Compound; Symmetry; System; Theory; Remark; Result; expt.
ordered Ta0.75Nb0.25N; Pmm2, #25; -; PET-OMat-S (machine-learned potential); -; ΔE vs. Imm2 order -0.192 meV per atom; -
ordered HfW0.5Mo0.5N2; C2/m, #12; at 4.5 GPa; AM05; -; calculated electronic band gap 0.00 eV; -
Cr2SiO4; Fddd; +3% uniaxial strain along [001]; PBE; -; "maximum first-shell Si–neighbour separation r_max 1.651 Å; ⟨ε⊥⟩ -1.334 %"; -
CuIn3; R-3m; -; PBEsol; -; density of electronic states g(E) within roughly 0.2 eV on either side of the Fermi level 0.370 states/eV per atom; -
NaSb2Se4Tl; C2/m, #12; +2% uniaxial strain along [001], other dimensions held; HSE06@PBE; -; calculated electronic band gap 0.49 eV; -
K2CdHgCl6; P4/mmm; -; PBE; -; hole eff. mass (directional harmonic avg.) 0.535 m0; -
W3ReSe8; P-6m2; at 6 GPa; PBE+D3(BJ); -; "a-axis length 3.205 Å; lattice constant c 24.42 Å; volumetric mass density 10.47 g/cc; mean nearest-neighbour (NN) spacing 2.512 Å; shortest bond length from Se to its first coordination sphere 2.511 Å; maximum first-shell Se–neighbour separation r_max 2.513 Å"; -
ZrC (zirconium carbide); Fm-3m, #225; on the lattice of NbC; PBE; without LO-TO splitting; highest-frequency Γ mode without LO–TO splitting 546 cm^-1; -
Ge4Pd2PtRu; Pm, #6; -; MACE-MPA-0 (machine-learned potential); -; bulk modulus K 133 GPa; -
elpasolite cesium silver indium chloride; -; +3% biaxial strain in the (001) plane; PBE0@PBE; -; calculated direct band gap 2.906 eV; -
ordered Si0.5Ge0.125Sn0.375; Cm, #8; -1.5% biaxial strain in the (001) plane; PBEsol; -; "density of electronic states g(E) within roughly 0.2 eV on either side of the Fermi level 0.168 states/eV per atom; strain energy per atom 3.711 meV per atom; average in-plane normal stress (+ tensile, − compressive) -1.535 GPa"; -
NaCl-type thallium bromide; -; on the lattice of TlI; PBE+SOC; -; CBM effective mass 0.41 m0; unstrained TlBr (Pm-3m): electron mass = 0.52 m_e (polaron mass, low temperature, cyclotron resonance)